We ran PBEsol on Si: silicon with 1 C and 1 Si added, in charge state +2, structure a48461 and found that its energy from the start is -0.64 eV.